First-principles data

| Compound | Symmetry | System | Method | Remark | Initial-state Si 2p core-level binding-energy shift relative to the perfect crystal (single atom 4.1 Å from the defect center, lower value of the 2 inequivalent sites at that distance) [eV] | Initial-state chemical shift of the silicon 2p binding energy, referenced to the perfect lattice, for the atom with the higher value of 2 distinct kinds lying 4.1 Å from the centre of the defect [eV] | Initial-state chemical shift of the silicon 2p binding energy for one atom 4.6 Å from the centre of the defect, referenced to the perfect lattice [eV] |
|---|---|---|---|---|---|---|---|
| 4H-CSi | #186 | Sc–Ti complex (Sc_Si–Ti_Si), 4H structure, charge state -1, at the silicon site coordinated by 4 carbon atoms at 1.88 to 1.89 Å | r²SCAN | such values missed their lab check | -0.47 | -0.26 | -0.32 |